First-principles data

gas-phase abstraction pathway from WBr5 + GeH3 to WBr4 + GeH3Br by PBE0-D3(BJ)//ωB97X-D3(BJ) (remark: the same calculation in ωB97M-V missed its lab check on transition metals' reaction enthalpies; strong spin-orbit coupling is left out) => reaction enthalpy ΔH$_{r}$ (298 K) -164.3 kJ mol⁻¹
reaction of Cu(acac)2 with BCl$_{3}$ in the gas phase to give Cu(acac)Cl and BCl$_{2}$OC(CH$_{3}$)(CHC(CH$_{3}$)(O)), acac: acetylacetonate by PBE0-D3(BJ)//ωB97X-D3(BJ) (remark: not checked against measurements) => reaction enthalpy ΔH$_{r}$ (298 K) -80.3 kJ mol⁻¹
vapor-phase conversion of TiF$_{4}$ to Ti(CH$_{3}$C(O)O)F$_{3}$ by protonolysis with CH$_{3}$C(O)OH (byproduct HF) by r2SCAN-D4//ωB97X-D3(BJ) (remark: the same calculation in ωB97M-V missed its lab check on transition metals' reaction enthalpies) => reaction enthalpy ΔH$_{r}$ (298 K) 23.8 kJ mol⁻¹
the gas-phase ligand exchange In(CH3)3 + SiF4 → In(CH3)2F + SiF3CH3 by ωB97M-V//ωB97X-D3(BJ) (remark: not checked against measurements) => reaction enthalpy ΔH$_{r}$ (298 K) 8.9 kJ mol⁻¹, reaction free energy ΔG at 100 °C and 1 bar 6.5 kJ mol⁻¹, reaction free energy ΔG at 200 °C and 1 bar 5.5 kJ mol⁻¹, reaction free energy ΔG at 300 °C and 1 bar 4.5 kJ mol⁻¹, reaction free energy ΔG at 400 °C and 1 bar 3.4 kJ mol⁻¹
gas-phase reaction Rh(C2H5C5H4)(CO)2 + HBr → RhBr(CO)$_{2}$ + C2H5C5H5, EtCpH: 1-ethylcyclopentadiene by PW6B95-D3(BJ)//ωB97X-D3(BJ) (remark: the same calculation in ωB97M-V missed its lab check on transition metals' reaction enthalpies) => reaction enthalpy ΔH$_{r}$ (298 K) 81.8 kJ mol⁻¹
the gas-phase ligand exchange WHF5 + BH3 → WH2F4 + BH2F by CCSD(T)//ωB97X-D3(BJ) (remark: not checked against measurements) => reaction enthalpy ΔH$_{r}$ (298 K) -63.5 kJ mol⁻¹
the gas-phase reaction Hf(MeCp)2(CH3)2 + Si(OH)(CH3)(OSiH3)2 → Hf(OSi(CH3)(OSiH3)2)(MeCp)2(CH3) + CH4, second reactant: a molecular model of a silanol beside a methyl; surface modeled: a low-k organosilicate by ωB97M-V//ωB97X-D3(BJ) (remark: not checked against measurements) => reaction enthalpy ΔH$_{r}$ (298 K) -211.2 kJ mol⁻¹, reaction free energy ΔG at 100 °C and 1 bar -183.1 kJ mol⁻¹, reaction free energy ΔG at 200 °C and 1 bar -174.3 kJ mol⁻¹, reaction free energy ΔG at 300 °C and 1 bar -165.2 kJ mol⁻¹, reaction free energy ΔG at 400 °C and 1 bar -155.8 kJ mol⁻¹
gas-phase ligand-exchange reaction SiH(CH$_{3}$)$_{3}$ + SiCl(CH$_{3}$)$_{3}$ → SiHCl(CH$_{3}$)$_{2}$ + Si(CH$_{3}$)$_{4}$ by CCSD(T)//ωB97X-D3(BJ) (remark: not checked against measurements) => reaction enthalpy ΔH$_{r}$ (298 K) 5.8 kJ mol⁻¹
gas-phase ligand-exchange reaction ScH$_{2}$Br + SiH$_{4}$ → ScH$_{3}$ + SiH$_{3}$Br by ωB97M-V//ωB97X-D3(BJ) (remark: not checked against measurements) => reaction enthalpy ΔH$_{r}$ (298 K) 144.1 kJ mol⁻¹, reaction free energy ΔG at 100 °C and 1 bar 144.3 kJ mol⁻¹, reaction free energy ΔG at 200 °C and 1 bar 144.3 kJ mol⁻¹, reaction free energy ΔG at 300 °C and 1 bar 144.2 kJ mol⁻¹, reaction free energy ΔG at 400 °C and 1 bar 144.1 kJ mol⁻¹
gas-phase reaction CH2CCHCHCHCCH → CHCCHCHCHCCH + H by CCSD(T)//PBE0-D3(BJ) => heat of reaction, ΔH, at 298 K 342.0 kJ mol⁻¹
homogeneous gas-phase protolytic reaction between RuCl2(CO)3 and HI producing RuClI(CO)3 and HCl by PW6B95-D3(BJ)//ωB97X-D3(BJ) (remark: the same calculation in ωB97M-V missed its lab check on transition metals' reaction enthalpies) => reaction enthalpy ΔH$_{r}$ (298 K) -36.1 kJ mol⁻¹
reaction of BCl$_{3}$ with CH$_{3}$SH to form BCl$_{2}$SCH$_{3}$ and HCl in the gas phase by PBE0-D3(BJ)//ωB97X-D3(BJ) => reaction enthalpy ΔH$_{r}$ (298 K) -7.7 kJ mol⁻¹